First-principles data

r2SCAN run on orthorhombic chromium vanadate (space group Pmn2_1) (remark: doubtful: it includes the strain energy of another functional's geometry) finished: energy of formation = -2.35 eV per atom
vdW-DF run on monoclinic In3Ga3N2As4 (space group Pm) finished: energy of formation = -0.13 eV per atom
PET-MAD-S 1.6 (machine-learned potential) run on hexagonal indium monosulfide (space group P6_3mc) finished: energy of formation = -0.41 eV per atom [experimental value: InS (Pnnm): formation enthalpy -32 kcal/mol (298 K)]
PBEsol run on tetragonal Hf2ZrC3 (space group I4/mmm) finished: energy of formation = -1.00 eV per atom
rev-vdW-DF2 run on hexagonal B2NAs (space group P-6m2) (remark: doubtful) finished: energy of formation = 0.61 eV per atom
r2SCAN run on tetragonal Ta2Nb3CN4 (space group I4/mmm) (remark: doubtful: it includes the strain energy of another functional's geometry) finished: energy of formation = -1.00 eV per atom
TPSS run on WReS2Te2 (space group P-6m2) (remark: doubtful: it includes the strain energy of another functional's geometry) finished: energy of formation = -0.22 eV per atom
r2SCAN run on orthorhombic Ge3ZrSn2O9 (space group Cmmm) finished: energy of formation = -1.58 eV per atom
BLYP run on rhombohedral VNi2AlO6 (space group R3) (remark: doubtful: it includes the strain energy of another functional's geometry) finished: energy of formation = -2.05 eV per atom
r2SCAN run on orthorhombic Mg3CdCu4O8 (space group Amm2) (remark: doubtful: it includes the strain energy of another functional's geometry) finished: energy of formation = -1.51 eV per atom
PET-OMAD-S (machine-learned potential) run on Li3SrGaTe4 (space group P-43m) finished: energy of formation = -0.71 eV per atom
PBE run on trigonal HfMoCN (space group P3m1) finished: energy of formation = -0.58 eV per atom
PBE run on trigonal YScInN3 (space group P-3m1), P-3m1 configuration, 33% heteroatomic pairs finished: energy of formation = -1.08 eV per atom
PBE run on monoclinic V2TaTiC4 (space group C2/m) (remark: doubtful: it includes the strain energy of another functional's geometry) finished: energy of formation = -0.64 eV per atom
PBEsol run on Pb3ZrNb2O9 (space group Pm) finished: energy of formation = -2.25 eV per atom
PBEsol run on FeRhPdAl (space group Pmmm) (remark: not the ground state) finished: energy of formation = -0.47 eV per atom
PET-OMat-S (machine-learned potential) run on trigonal SnSi2 (space group P3m1) finished: energy of formation = 0.17 eV per atom
PBEsol+D3(BJ) run on LaLuSe3 (space group P21/m) (remark: doubtful: it relaxed to a cell whose proportions differ from the given one's by over 8%) finished: energy of formation = -1.88 eV per atom
RPBE run on Li4GeS3O (space group Cmc21) (remark: doubtful: it includes the strain energy of another functional's geometry) finished: energy of formation = -1.17 eV per atom
MACE-MPA-0 (machine-learned potential) run on tetragonal Hf2ZrCN2 (space group I4mm) finished: energy of formation = -1.59 eV per atom
PBE run on monoclinic BaSrIn2O5 (space group Cc) finished: energy of formation = -2.07 eV per atom
PET-OMat-S (machine-learned potential) run on trigonal TiZrS4 (space group P-3m1) (remark: doubtful: it includes the strain energy of another functional's geometry) finished: energy of formation = -1.37 eV per atom
PET-OMAD-S (machine-learned potential) run on TiMoN (space group P21/c) finished: energy of formation = -1.01 eV per atom
LDA run on rhombohedral In4GaAl2P7 (space group R3m) finished: energy of formation = -0.32 eV per atom